crystal & space group & theory & result \\
\hline
hexagonal Co4 Fe1 Th1 & P-6m2, No. 187 & r2SCAN & density 10.03 g/cm³; energy above competing phases 90 meV/atom; cohesive energy 4.97 eV/atom; states at Fermi level 1.39 per eV per atom \\
orthorhombic Nb2 O4 Sr1 & Pbcm, No. 57 & r2SCAN & density 5.97 g/cm³; energy above competing phases -28 meV/atom; cohesive energy 6.61 eV/atom \\
triclinic Ga1 O5 V2 & P-1, No. 2 & r2SCAN+U & density 5.09 g/cm³; energy above competing phases 1 meV/atom \\
tetragonal In1 Mo1 Zr2 & P4/mmm, No. 123 & r2SCAN & density 7.98 g/cm³; energy above competing phases 9 meV/atom; cohesive energy 5.13 eV/atom; states at Fermi level 0.55 per eV per atom \\